- Ag1 Cu2 Ni1 in I-4m2, uniaxial strain ε = -2.4% along [110]: GGA-PBEsol N(E) within ~0.2 eV of EF 0.469 states/eV per atom, mean Fermi velocity ⟨vF⟩ 5.863 10⁵ m/s, energy relative to the unstrained structure 3.885 meV per atom, applied uniaxial stress (σ > 0 for tension) -4.260 GPa